First-principles data

Compound, Symmetry, Case, Method, "Nearest-neighbour Mg–Te distance, charge state -1 [Å]", Magnitude of the Mg displacement from its lattice site for defect charge -1 [Å]
BiSbTe3, P2/m, "Mg on Sb's site, an ordered alloy", HSE06 hybrid DFT, 2.93, 0.04